| formula | symmetry | system | experiment | functional | electron work function [eV] |
|---|---|---|---|---|---|
| (20-1) monoclinic RbMn<sub>4</sub>O<sub>8</sub> surface | #12 | - | - | r2SCAN | 4.10 |
| (101) tetragonal Co<sub>14</sub>Pd surface | #136 | - | - | r2SCAN | 4.41 |
| (112) orthorhombic NbNiSi surface | #62 | no spin | - | r2SCAN | 4.59 |
| Zr5Pb3Te | P63/mcm | (0001) surface | - | r2SCAN | 3.65 |
| (101) orthorhombic ZrPdSi surface | #62 | - | - | r2SCAN | 3.66 |
| Pr2HoSi2 | P4/mbm | (100) surface | - | r2SCAN | 3.28 |
| Ho2Nb3Si4 | Pnma | (011) surface | - | r2SCAN | 3.67 |
| (310) monoclinic Pd<sub>5</sub>B<sub>2</sub> surface | #15 | - | - | r2SCAN | 4.89 |
| (210) cubic Zr<sub>3</sub>In<sub>2</sub>N surface | #213 | - | - | r2SCAN | 3.72 |
| (001) monoclinic Pd<sub>7</sub>In<sub>5</sub> surface | #12 | - | - | r2SCAN | 4.49 |
| (001) orthorhombic NbMoB surface | #63 | - | - | PBEsol | 3.90 |
| (101) MnP-type vanadium arsenide surface | - | - | - | r2SCAN | 4.87 |
| (110) tetragonal Zr<sub>3</sub>Si surface | #86 | - | - | PBEsol | 3.47 |
| (010) orthorhombic Zr<sub>3</sub>BeO surface | #63 | - | - | r2SCAN | 3.57 |
| LiSr3Pd | Pnma | (101) surface | - | r2SCAN | 2.76 |
| ThGe | Pnma | (211) surface | - | r2SCAN | 3.20 |
| NbRe | Cmmm | (131) surface | - | r2SCAN | 4.03 |
| (11-21) hexagonal CrGe<sub>2</sub> surface | #180 | no spin | - | PBEsol | 4.44 |
| (131) orthorhombic YCoSi<sub>2</sub> surface | #63 | no spin | - | r2SCAN | 4.04 |
| (0001) rhombohedral AgSb<sub>2</sub>Te<sub>4</sub> surface | #166 | - | - | r2SCAN+rVV10 | 4.93 |
| (001) orthorhombic YNiCu surface | #51 | no spin | - | r2SCAN | 4.19 |
| TaNbAl6 | P4/mmm | (113) surface | - | r2SCAN | 4.24 |
| NbZn5 | Cmmm | (131) surface | - | r2SCAN | 4.40 |
| (116) tetragonal ScPt<sub>2</sub>In<sub>7</sub> surface | #139 | - | - | r2SCAN | 4.26 |
| (211) Cu3Au-type Pd<sub>3</sub>Sn surface | - | - | - | r2SCAN+rVV10 | 4.60 |
| (001) cubic NbMo surface | #221 | - | - | r2SCAN | 3.52 |
| (100) orthorhombic Sc<sub>5</sub>Si<sub>2</sub>Sb<sub>2</sub> surface | #64 | - | - | r2SCAN | 4.44 |
| (111) cubic Sc<sub>6</sub>Ga<sub>2</sub>N surface | #225 | - | - | r2SCAN | 3.76 |
| (015) orthorhombic TaMn<sub>2</sub>B<sub>4</sub> surface | #71 | - | - | r2SCAN | 4.48 |
| (110) tetragonal Zr<sub>4</sub>CoPd surface | #124 | no spin | - | r2SCAN | 3.25 |
| (107) tetragonal Ti<sub>3</sub>Nb<sub>2</sub> surface | #139 | - | - | r2SCAN+rVV10 | 4.08 |
| (11-20) α-scandium surface | - | - | Sc (hcp, P63/mmc): work function = 3.5 eV | r2SCAN | 3.03 |